According to a fit to the RPA's screening (on r2SCAN's bands), tetragonal CsAlTe<sub>2</sub> (I-42d) has a range-separation parameter μ of 1.11 Å⁻¹.
According to a fit to the RPA's screening (on r2SCAN's bands), NiAs-type magnesium selenide has a range-separation parameter μ of 1.23 Å⁻¹.
At the a fit to the RPA's screening (on r2SCAN's bands) level, orthorhombic ordered Sc<sub>0.5</sub>Ga<sub>0.5</sub>N (Pna2<sub>1</sub>) shows a range-separation parameter μ of 1.39 Å⁻¹.
According to a fit to the RPA's screening (on r2SCAN's bands), cubic Ca<sub>3</sub>BiI<sub>3</sub> (Pm-3m) has a range-separation parameter μ of 1.13 Å⁻¹.
According to a fit to the RPA's screening (on r2SCAN's bands), tetragonal CaSiAs<sub>2</sub> (I-42d) has a range-separation parameter μ of 1.20 Å⁻¹.
According to a fit to the RPA's screening (on r2SCAN's bands), alpha-Ga<sub>4</sub>GeO<sub>8</sub> has a range-separation parameter μ of 1.45 Å⁻¹.
At the a fit to the RPA's screening (on r2SCAN's bands) level, triclinic ordered Hg<sub>0.5</sub>Zn<sub>0.5</sub>InGaSnAsP<sub>3</sub> (P1) shows a range-separation parameter μ of 1.20 Å⁻¹.
According to a fit to the RPA's screening (on r2SCAN's bands), triclinic LiSrGaN<sub>2</sub> (P-1) has a range-separation parameter μ of 1.34 Å⁻¹.
According to a fit to the RPA's screening (on r2SCAN's bands), GaAl3Sb4 (P-43m) has a range-separation parameter μ of 1.13 Å⁻¹.
At the a fit to the RPA's screening (on r2SCAN's bands) level, triclinic MgNiIn<sub>4</sub>Al<sub>4</sub>F<sub>30</sub> (P-1) shows a range-separation parameter μ of 1.43 Å⁻¹.
According to a fit to the RPA's screening (on r2SCAN's bands), orthorhombic zinc metavanadate (Cmce) has a range-separation parameter μ of 1.35 Å⁻¹.
At the a fit to the RPA's screening (on r2SCAN's bands) level, MgBe3S4 (Pmn21) shows a range-separation parameter μ of 1.29 Å⁻¹.
At the a fit to the RPA's screening (on r2SCAN's bands) level, trigonal aluminum orthovanadate (P3<sub>1</sub>21) shows a range-separation parameter μ of 1.26 Å⁻¹.
According to a fit to the RPA's screening (on r2SCAN's bands), AlSiP (R3m) has a range-separation parameter μ of 1.21 Å⁻¹.
According to a fit to the RPA's screening (on r2SCAN's bands), beta-NaFeO2-type cadmium germanium nitride has a range-separation parameter μ of 1.39 Å⁻¹.
According to a fit to the RPA's screening (on r2SCAN's bands), tetragonal silicon ditelluride (I-42d) has a range-separation parameter μ of 1.15 Å⁻¹.
At the a fit to the RPA's screening (on r2SCAN's bands) level, orthorhombic CaY<sub>2</sub>Te<sub>4</sub> (Pnma) shows a range-separation parameter μ of 1.14 Å⁻¹.
At the a fit to the RPA's screening (on r2SCAN's bands) level, tetragonal AgCd<sub>2</sub>AlS<sub>4</sub> (I-42m) shows a range-separation parameter μ of 1.25 Å⁻¹.
According to a fit to the RPA's screening (on r2SCAN's bands), chalcopyrite LiGaTe2 (I-42d) has a range-separation parameter μ of 1.11 Å⁻¹.
At the a fit to the RPA's screening (on r2SCAN's bands) level, calcium magnesium orthosilicate olivine shows a range-separation parameter μ of 1.42 Å⁻¹.